DFT results

WC gives Ca2PI (R-3m) a computed band gap of 1.49 eV.